Calculated properties

compound  space group  theory  remark  computed bandgap energy [eV]
Gd3GaO  Pnma, orthorhombic  HSE  -  0.00
LiCu2SbS4  I-42m, tetragonal  HSE  -  1.51
Al2TeSe2  Cc  HSE  -  1.78
La2IrO6  P21/c  HSE  -  2.00
InGeSe  R-3m, rhombohedral  G0W0 with spin-orbit coupling  -  0.78
K2Hf2S5  C2/c, monoclinic  r2SCAN+rVV10  -  2.44
DyO(NO3)  Aem2, orthorhombic  r2SCANh  4f levels left out  4.43
Ni2Mn3O8  C2/m  r2SCANh  -  2.67